Relaxed structures from a DFT study of the reaction Sb(CH3)3(g) → Sb(CH3)2* + CH3* (dissociative adsorption) at two atoms of one trimer (bare As and bare As) on clean GaAs(111)B-2×2

They can include metastable forms and reference structures, such as a clean host or a free molecule. Learned potentials proposed many of the starting structures, and made any amorphous part.

A slab (As48C3Ga36H27Sb), relaxed in r2SCAN+rVV10 with the first 45 atoms held:
115
Lattice="13.834 0 0 6.917 11.9806 0 0 0 30" pbc="T T F"
H 3.171 0.087 6
H 5.406 1.204 6
H 12.173 2.704 6
H 10.088 4.08 6
H 12.323 5.197 6
H 5.256 6.697 6
H 17.005 8.073 6
H 5.406 9.191 6
H 12.173 10.691 6
As 4.611 0 6.51
As 11.528 3.994 6.51
As 4.611 7.987 6.51
H 11.528 0 7.4
H 1.153 1.997 7.4
H 8.07 1.997 7.4
H 4.611 3.994 7.4
H 8.07 5.99 7.4
H 14.987 5.99 7.4
H 11.528 7.987 7.4
H 8.07 9.984 7.4
H 14.987 9.984 7.4
Ga 4.611 0 8.97
Ga 11.528 0 8.97
Ga 1.153 1.997 8.97
Ga 8.07 1.997 8.97
Ga 4.611 3.994 8.97
Ga 11.528 3.994 8.97
Ga 8.07 5.99 8.97
Ga 14.987 5.99 8.97
Ga 4.611 7.987 8.97
Ga 11.528 7.987 8.97
Ga 8.07 9.984 8.97
Ga 14.987 9.984 8.97
As 0 0 9.785
As 6.917 0 9.785
As 3.458 1.997 9.785
As 10.375 1.997 9.785
As 6.917 3.994 9.785
As 13.834 3.994 9.785
As 3.459 5.99 9.785
As 10.376 5.99 9.785
As 6.917 7.987 9.785
As 13.834 7.987 9.785
As 10.376 9.984 9.785
As 17.293 9.984 9.785
Ga 13.782 0.003 12.199
Ga 3.498 2.02 12.224
Ga 10.42 1.977 12.224
Ga 6.866 3.994 12.199
Ga 3.498 5.968 12.224
Ga 10.419 6.011 12.224
Ga 13.783 7.985 12.199
Ga 10.417 9.963 12.224
Ga 17.334 10.006 12.224
Ga 6.896 0 12.27
Ga 13.813 3.994 12.272
Ga 6.896 7.987 12.27
As 2.299 0.001 12.834
As 9.217 3.994 12.835
As 16.134 7.987 12.835
As 9.231 0.002 13.075
As 5.769 2.006 13.127
As 12.688 1.989 13.135
As 2.312 3.994 13.083
As 5.768 5.981 13.127
As 12.688 5.998 13.134
As 9.231 7.985 13.074
As 5.772 9.995 13.127
As 12.688 9.973 13.127
Ga 2.305 0.003 15.191
Ga 9.225 3.994 15.192
Ga 16.139 7.987 15.192
Ga 9.405 0.002 15.575
Ga 12.591 1.842 15.624
Ga 5.672 2.154 15.609
Ga 2.486 3.994 15.588
Ga 5.669 5.835 15.609
Ga 12.592 6.146 15.621
Ga 9.405 7.983 15.574
Ga 12.591 9.825 15.608
Ga 19.511 10.144 15.609
As 1.196 1.925 16.186
As 8.108 2.068 16.171
As 11.443 3.994 16.193
As 8.106 5.92 16.17
As 15.031 6.063 16.185
As 18.365 7.993 16.179
As 15.032 9.918 16.171
As 8.117 10.05 16.169
As 11.448 11.976 16.178
As 4.602 3.993 16.768
As 11.517 7.987 16.767
As 18.434 11.979 16.768
As 1.604 1.218 18.492
As 8.475 2.754 18.491
As 10.63 3.996 18.498
As 8.474 5.237 18.49
As 15.437 6.767 18.492
As 17.589 8.015 18.497
As 15.442 9.257 18.491
As 8.525 10.708 18.489
As 10.672 11.95 18.495
Sb 13.837 3.989 20.089
H 13.364 1.441 20.961
H 11.848 2.361 21.011
H 2.436 3.112 20.976
H 16.245 4.885 21.013
H 11.868 5.654 20.997
H 13.415 6.522 21.022
C 12.915 2.397 21.229
C 15.673 3.985 21.235
C 12.925 5.575 21.246
H 13.066 2.589 22.292
H 15.426 3.96 22.297
H 13.036 5.346 22.306

A slab (As48C3Ga36H27Sb), relaxed in r2SCAN+rVV10 with the first 45 atoms held:
115
Lattice="13.834 0 0 6.917 11.9806 0 0 0 30" pbc="T T F"
H 3.171 0.087 6
H 5.406 1.204 6
H 12.173 2.704 6
H 10.088 4.08 6
H 12.323 5.197 6
H 5.256 6.697 6
H 17.005 8.073 6
H 5.406 9.191 6
H 12.173 10.691 6
As 4.611 0 6.51
As 11.528 3.994 6.51
As 4.611 7.987 6.51
H 11.528 0 7.4
H 1.153 1.997 7.4
H 8.07 1.997 7.4
H 4.611 3.994 7.4
H 8.07 5.99 7.4
H 14.987 5.99 7.4
H 11.528 7.987 7.4
H 8.07 9.984 7.4
H 14.987 9.984 7.4
Ga 4.611 0 8.97
Ga 11.528 0 8.97
Ga 1.153 1.997 8.97
Ga 8.07 1.997 8.97
Ga 4.611 3.994 8.97
Ga 11.528 3.994 8.97
Ga 8.07 5.99 8.97
Ga 14.987 5.99 8.97
Ga 4.611 7.987 8.97
Ga 11.528 7.987 8.97
Ga 8.07 9.984 8.97
Ga 14.987 9.984 8.97
As 0 0 9.785
As 6.917 0 9.785
As 3.458 1.997 9.785
As 10.375 1.997 9.785
As 6.917 3.994 9.785
As 13.834 3.994 9.785
As 3.459 5.99 9.785
As 10.376 5.99 9.785
As 6.917 7.987 9.785
As 13.834 7.987 9.785
As 10.376 9.984 9.785
As 17.293 9.984 9.785
Ga 13.783 0.003 12.199
Ga 3.498 2.02 12.224
Ga 10.419 1.977 12.224
Ga 6.865 3.994 12.199
Ga 3.498 5.968 12.224
Ga 10.42 6.011 12.224
Ga 13.783 7.985 12.199
Ga 10.417 9.963 12.224
Ga 17.334 10.005 12.224
Ga 6.896 0 12.27
Ga 13.813 3.994 12.272
Ga 6.896 7.987 12.27
As 2.3 0.001 12.834
As 9.217 3.994 12.834
As 16.134 7.987 12.836
As 9.231 0.002 13.073
As 5.768 2.006 13.127
As 12.688 1.989 13.133
As 2.312 3.994 13.084
As 5.768 5.981 13.128
As 12.688 5.998 13.136
As 9.231 7.985 13.075
As 5.772 9.995 13.126
As 12.688 9.973 13.128
Ga 2.305 0.003 15.191
Ga 9.224 3.994 15.191
Ga 16.14 7.987 15.193
Ga 9.404 0.004 15.573
Ga 12.591 1.842 15.619
Ga 5.67 2.154 15.608
Ga 2.484 3.995 15.59
Ga 5.67 5.835 15.61
Ga 12.593 6.145 15.623
Ga 9.405 7.983 15.574
Ga 12.592 9.826 15.61
Ga 19.511 10.143 15.607
As 1.195 1.924 16.185
As 8.106 2.068 16.169
As 11.442 3.993 16.191
As 8.107 5.919 16.173
As 15.032 6.065 16.189
As 18.366 7.994 16.178
As 15.033 9.92 16.17
As 8.117 10.049 16.168
As 11.446 11.976 16.181
As 11.517 -0.001 16.766
As 4.602 3.993 16.769
As 11.517 7.988 16.768
As 1.595 1.215 18.492
As 8.474 2.747 18.489
As 10.63 3.984 18.497
As 8.479 5.231 18.492
As 15.441 6.774 18.496
As 17.593 8.024 18.495
As 15.447 9.265 18.489
As 8.521 10.706 18.489
As 10.666 11.953 18.497
Sb 13.847 4.012 20.007
H 12.444 1.662 20.264
H 2.44 3.141 20.92
C 12.889 2.332 20.998
H 11.844 5.61 20.957
H 13.376 6.502 21.024
H 16.189 4.906 21.085
C 15.64 3.974 21.22
C 12.901 5.54 21.213
H 13.636 1.788 21.576
H 12.113 2.707 21.665
H 15.356 3.865 22.266
H 13.009 5.277 22.265

A slab (As48C3Ga36H27Sb), relaxed in r2SCAN+rVV10 with the first 45 atoms held:
115
Lattice="13.834 0 0 6.917 11.9806 0 0 0 30" pbc="T T F"
H 3.171 0.087 6
H 5.406 1.204 6
H 12.173 2.704 6
H 10.088 4.08 6
H 12.323 5.197 6
H 5.256 6.697 6
H 17.005 8.073 6
H 5.406 9.191 6
H 12.173 10.691 6
As 4.611 0 6.51
As 11.528 3.994 6.51
As 4.611 7.987 6.51
H 11.528 0 7.4
H 1.153 1.997 7.4
H 8.07 1.997 7.4
H 4.611 3.994 7.4
H 8.07 5.99 7.4
H 14.987 5.99 7.4
H 11.528 7.987 7.4
H 8.07 9.984 7.4
H 14.987 9.984 7.4
Ga 4.611 0 8.97
Ga 11.528 0 8.97
Ga 1.153 1.997 8.97
Ga 8.07 1.997 8.97
Ga 4.611 3.994 8.97
Ga 11.528 3.994 8.97
Ga 8.07 5.99 8.97
Ga 14.987 5.99 8.97
Ga 4.611 7.987 8.97
Ga 11.528 7.987 8.97
Ga 8.07 9.984 8.97
Ga 14.987 9.984 8.97
As 0 0 9.785
As 6.917 0 9.785
As 3.458 1.997 9.785
As 10.375 1.997 9.785
As 6.917 3.994 9.785
As 13.834 3.994 9.785
As 3.459 5.99 9.785
As 10.376 5.99 9.785
As 6.917 7.987 9.785
As 13.834 7.987 9.785
As 10.376 9.984 9.785
As 17.293 9.984 9.785
Ga 13.783 -0.001 12.2
Ga 3.503 2.017 12.223
Ga 10.415 1.975 12.226
Ga 6.865 3.995 12.2
Ga 3.5 5.972 12.224
Ga 10.416 6.01 12.224
Ga 13.783 7.988 12.199
Ga 10.419 9.964 12.222
Ga 17.333 10.008 12.226
Ga 6.899 0.001 12.271
Ga 13.815 3.995 12.268
Ga 6.896 7.987 12.269
As 2.3 0 12.835
As 9.215 3.992 12.841
As 16.134 7.989 12.839
As 9.229 0.001 13.089
As 5.773 2.005 13.132
As 12.689 1.991 13.124
As 2.316 3.991 13.071
As 5.769 5.983 13.131
As 12.686 5.998 13.125
As 9.231 7.989 13.071
As 5.771 9.99 13.129
As 12.688 9.976 13.128
Ga 2.306 0.001 15.191
Ga 9.215 3.99 15.199
Ga 16.136 7.991 15.197
Ga 9.402 0.001 15.597
Ga 12.596 1.844 15.604
Ga 5.678 2.155 15.616
Ga 2.49 3.99 15.569
Ga 5.668 5.84 15.616
Ga 12.587 6.144 15.606
Ga 9.405 7.99 15.568
Ga 12.59 9.826 15.609
Ga 19.511 10.14 15.612
As 4.529 0 16.182
As 1.199 1.925 16.18
As 8.111 2.068 16.206
As 11.44 3.992 16.188
As 8.112 5.931 16.168
As 15.028 6.05 16.159
As 18.353 7.992 16.203
As 15.023 9.912 16.192
As 8.117 10.055 16.179
As 11.529 0.005 16.755
As 4.6 3.994 16.764
As 11.517 7.985 16.76
As 1.599 1.24 18.498
As 8.49 2.79 18.52
As 10.651 4.017 18.505
As 8.512 5.283 18.489
As 15.404 6.697 18.482
As 17.539 7.965 18.517
As 15.375 9.192 18.509
As 8.517 10.736 18.499
As 10.668 11.977 18.499
H 19.14 10.501 19.922
H 12.604 0.249 19.964
Sb 16.854 11.917 20.387
C 18.958 11.435 20.453
H 10.676 2.428 21.226
H 19.276 11.338 21.492
H 16.425 9.512 21.616
C 10.123 1.631 21.723
H 9.133 2 21.989
C 16.312 10.537 21.967
H 15.274 10.697 22.259
H 10.655 1.326 22.624
H 16.963 10.702 22.825

A slab (As48C3Ga36H27Sb), relaxed in r2SCAN+rVV10 with the first 45 atoms held:
115
Lattice="13.834 0 0 6.917 11.9806 0 0 0 30" pbc="T T F"
H 3.171 0.087 6
H 5.406 1.204 6
H 12.173 2.704 6
H 10.088 4.08 6
H 12.323 5.197 6
H 5.256 6.697 6
H 17.005 8.073 6
H 5.406 9.191 6
H 12.173 10.691 6
As 4.611 0 6.51
As 11.528 3.994 6.51
As 4.611 7.987 6.51
H 11.528 0 7.4
H 1.153 1.997 7.4
H 8.07 1.997 7.4
H 4.611 3.994 7.4
H 8.07 5.99 7.4
H 14.987 5.99 7.4
H 11.528 7.987 7.4
H 8.07 9.984 7.4
H 14.987 9.984 7.4
Ga 4.611 0 8.97
Ga 11.528 0 8.97
Ga 1.153 1.997 8.97
Ga 8.07 1.997 8.97
Ga 4.611 3.994 8.97
Ga 11.528 3.994 8.97
Ga 8.07 5.99 8.97
Ga 14.987 5.99 8.97
Ga 4.611 7.987 8.97
Ga 11.528 7.987 8.97
Ga 8.07 9.984 8.97
Ga 14.987 9.984 8.97
As 0 0 9.785
As 6.917 0 9.785
As 3.458 1.997 9.785
As 10.375 1.997 9.785
As 6.917 3.994 9.785
As 13.834 3.994 9.785
As 3.459 5.99 9.785
As 10.376 5.99 9.785
As 6.917 7.987 9.785
As 13.834 7.987 9.785
As 10.376 9.984 9.785
As 17.293 9.984 9.785
Ga 3.479 2.014 12.208
Ga 10.41 1.981 12.231
Ga 6.884 3.999 12.203
Ga 3.518 5.971 12.23
Ga 10.404 5.996 12.235
Ga 13.793 7.989 12.195
Ga 10.415 9.951 12.229
Ga 17.33 10.017 12.229
Ga 20.698 11.976 12.195
Ga 6.899 0.002 12.263
Ga 13.808 3.995 12.261
Ga 6.897 7.985 12.273
As 16.143 7.989 12.836
As 9.213 11.97 12.83
As 9.219 3.983 12.913
As 9.223 0.009 13.102
As 5.746 2.007 13.065
As 12.69 1.985 13.114
As 16.14 3.997 13.054
As 12.691 6.006 13.108
As 9.224 7.974 13.098
As 5.77 9.992 13.127
As 12.694 9.978 13.118
As 5.791 5.98 13.155
Ga 16.168 7.986 15.193
Ga 9.229 11.966 15.185
Ga 9.23 3.974 15.296
Ga 5.661 2.147 15.512
Ga 2.488 3.996 15.541
Ga 9.395 0.002 15.621
Ga 12.609 1.849 15.592
Ga 12.622 6.17 15.577
Ga 9.398 7.97 15.608
Ga 12.604 9.852 15.594
Ga 19.515 10.157 15.609
Ga 5.707 5.82 15.653
As 4.532 0.009 16.17
As 1.209 1.922 16.155
As 8.029 2.036 16.199
As 11.525 4.017 16.177
As 15.052 6.065 16.173
As 18.392 7.991 16.185
As 15.043 9.903 16.187
As 8.116 10.051 16.188
As 8.152 5.894 16.334
As 4.591 3.963 16.728
As 11.54 8.009 16.726
As 11.533 0.02 16.767
As 3.75 0.023 18.488
As 1.599 1.261 18.478
As 7.487 2.853 18.455
As 10.914 3.933 18.526
As 15.478 6.733 18.493
As 17.608 8.001 18.5
As 15.446 9.22 18.505
As 8.514 10.757 18.499
As 8.679 5.027 18.61
H 11.993 6.289 18.797
H 13.102 4.961 19.236
C 12.076 5.327 19.299
H 13.672 11.652 19.847
Sb 9.018 1.229 19.924
H 11.801 5.431 20.349
C 7.198 0.272 20.641
H 6.479 1.02 20.974
H 9.922 3.27 21.526
H 14.38 11.597 21.471
C 9.09 2.575 21.631
H 8.156 3.126 21.724
H 9.242 1.967 22.523
